{"formula": "cerium-doped R3m InGaZnO₄ with a dopant concentration of 3.1×10²¹ cm⁻³ (25% of the indium sites)", "case": "Ga and Zn ordered into separate layers, periodic impurities in the neutral charge state, lattice vectors from r2SCAN before doping, SOC off", "xc": "TASK on r2SCAN geometries", "remark": "not checked against measurements; dopant states pin the Fermi level, so the carrier count is an estimate", "mean energy of the third-lowest majority-spin Ce f level in the conduction band (above the valence band edge) [eV]": 4.76, "bottom of the third-lowest majority-spin Ce f level in the conduction band (above the valence band edge) [eV]": 4.58, "top of the third-lowest majority-spin Ce f level in the conduction band (above the valence band edge) [eV]": 4.91, "filling of the third-lowest majority-spin Ce f level in the conduction band [%]": 0.0, "share on Ce of the third-lowest majority-spin Ce f level in the conduction band [%]": 96}